Q: What does r2SCAN give for Y3MgAg2 [P4/mmm, tetragonal]?
A: The lightness in the CIE L*a*b* color space is 76, the CIELAB a* (+ red, − green) is 0.00, the CIE 1976 b* coordinate is 5 and the C* is 5.

Task: estimate the r2SCAN result for hcp In [P63/mmc].
Answer: lightness in the CIE L*a*b* color space 97, CIELAB a* (+ red, − green) 0.00, CIE 1976 b* coordinate 0.00 and C* 0.00

Task: estimate the r2SCAN result for Sc2Ni2Zn [Immm].
Answer: lightness in the CIE L*a*b* color space 76, CIELAB a* (+ red, − green) 0.00, CIE 1976 b* coordinate 0.00 and C* 0.00

Task: estimate the r2SCAN result for Y3MgIr3Zn2 [Amm2, orthorhombic].
Answer: lightness in the CIE L*a*b* color space 80, CIELAB a* (+ red, − green) 2, CIE 1976 b* coordinate 0.00 and C* 2

Q: What does r2SCAN give for LaSc2Pd4Zn [R-3m]?
A: The lightness in the CIE L*a*b* color space is 73, the CIELAB a* (+ red, − green) is 7, the CIE 1976 b* coordinate is 3 and the C* is 7.

Task: estimate the r2SCAN result for Ca2Pt2ZnAl [Ibam].
Answer: lightness in the CIE L*a*b* color space 86, CIELAB a* (+ red, − green) -2, CIE 1976 b* coordinate 13 and C* 13

Q: What does r2SCAN give for Mg2RuIrSn4 [Amm2]?
A: The lightness in the CIE L*a*b* color space is 75, the CIELAB a* (+ red, − green) is 0.00, the CIE 1976 b* coordinate is 1 and the C* is 1.

Q: What does r2SCAN give for La3Pt3Al8 [C2/m, monoclinic]?
A: The lightness in the CIE L*a*b* color space is 79, the CIELAB a* (+ red, − green) is 0.00, the CIE 1976 b* coordinate is 1 and the C* is 1.

Q: What does r2SCAN give for MnRuRhGa [F-43m, cubic]?
A: The lightness in the CIE L*a*b* color space is 77, the CIELAB a* (+ red, − green) is 1, the CIE 1976 b* coordinate is 1 and the C* is 2.

Task: estimate the r2SCAN result for HoRu4B4 [I4_1/acd, tetragonal].
Answer: lightness in the CIE L*a*b* color space 80, CIELAB a* (+ red, − green) -1, CIE 1976 b* coordinate 3 and C* 3

Q: What does r2SCAN give for MgHfZr2 [P4/mmm, tetragonal]?
A: The lightness in the CIE L*a*b* color space is 81, the CIELAB a* (+ red, − green) is 2, the CIE 1976 b* coordinate is 1 and the C* is 2.

Q: What does r2SCAN give for Sc2TaCo3 [Cmmm, orthorhombic]?
A: The lightness in the CIE L*a*b* color space is 75, the CIELAB a* (+ red, − green) is -1, the CIE 1976 b* coordinate is -4 and the C* is 4.